DFT results

Al$_{2}$Cu$_{9}$Zr$_{3}$ [Immm, No. 71]
functional: DFT (r2SCAN)
interband ε2 (3 eV): 11
interband ε2 (5 eV): 8.2

AlSc$_{2}$Ge$_{2}$ [P4/mbm, No. 127]
functional: DFT (r2SCAN)
interband ε2 (0.5 eV): 33
interband ε2 (0.75 eV): 29
interband ε2 (1 eV): 22
interband ε2 (1.25 eV): 22
interband ε2 (1.5 eV): 22
interband ε2 (2 eV): 25

In$_{3}$Zr$_{4}$Hf$_{4}$ [Immm, No. 71]
functional: DFT (r2SCAN)
interband ε2 (0.5 eV): 54
interband ε2 (0.75 eV): 39
interband ε2 (1 eV): 35
interband ε2 (1.25 eV): 30
interband ε2 (1.5 eV): 26
interband ε2 (2 eV): 21

Nb$_{3}$CaSr$_{4}$O$_{12}$ [Im$\bar{3}$m, No. 229]
functional: DFT (r2SCAN)
interband ε2 (3 eV): 0.04
interband ε2 (5 eV): 2.5

Zr4BN2 [Cmcm]
functional: DFT (r2SCAN)
interband ε2 (0.5 eV): 50
interband ε2 (0.75 eV): 34
interband ε2 (1 eV): 35
interband ε2 (1.25 eV): 29
interband ε2 (1.5 eV): 25
interband ε2 (2 eV): 15

Ag$_{5}$ScCa$_{4}$ [P4/mmm, No. 123]
functional: DFT (r2SCAN)
interband ε2 (0.5 eV): 61
interband ε2 (0.75 eV): 21
interband ε2 (1 eV): 9.1
interband ε2 (1.25 eV): 6.9
interband ε2 (1.5 eV): 7.0
interband ε2 (2 eV): 7.5

Ga$_{2}$AuSrGe [Imm2, No. 44]
functional: DFT (r2SCAN)
interband ε2 (0.5 eV): 122
interband ε2 (0.75 eV): 62
interband ε2 (1 eV): 41
interband ε2 (1.25 eV): 25
interband ε2 (1.5 eV): 19
interband ε2 (2 eV): 12

Ba2ZnRuO6 [Fm-3m]
functional: DFT (r2SCAN)
interband ε2 (0.5 eV): 1.4
interband ε2 (0.75 eV): 0.18
interband ε2 (1 eV): 0.60
interband ε2 (1.25 eV): 0.64
interband ε2 (1.5 eV): 0.94
interband ε2 (2 eV): 8.6